DFT results

Q: What does r2SCAN give for CsCl-type FeSi (-1% uniaxial strain along [001]) (remark: doubtful)?
A: The average electron speed at the Fermi level is 1.505 10⁵ m/s.

Task: estimate the r2SCAN result for AsCu$_3$ in Pm-3m (remark: doubtful).
Answer: average electron speed at the Fermi level 9.324 10⁵ m/s

Q: What does HSE06 give for AgAuNiSn in P3m1 (at 5 GPa) (remark: doubtful)?
A: The average electron speed at the Fermi level is 5.755 10⁵ m/s.

Q: What does PBEsol give for PtMnO2 in R-3m (remark: doubtful)?
A: The average electron speed at the Fermi level is 3.780 10⁵ m/s.

Q: What does HSE06 give for Ti$_3$Sn in Pm-3m (+1.6% biaxial strain in the (001) plane, other dimensions held)?
A: The average electron speed at the Fermi level is 2.248 10⁵ m/s, the total energy per atom referenced to zero strain is 7.473 meV per atom and the average in-plane stress (σ$_{xx}$ + σ$_{yy}$)/2 (tensile > 0) is 3.928 GPa.

Q: What does GW (G₀W₀@PBEsol) give for RuSi in Fm-3m (remark: doubtful)?
A: The average electron speed at the Fermi level is 3.330 10⁵ m/s.

Q: What does HSE12s give for AgPdNiGa in Pmmm (remark: doubtful)?
A: The average electron speed at the Fermi level is 6.235 10⁵ m/s.

Q: What does HSE06 give for In$_2$AgSb in Amm2 (on the lattice of In2AuSb)?
A: The average electron speed at the Fermi level is 10.23 10⁵ m/s.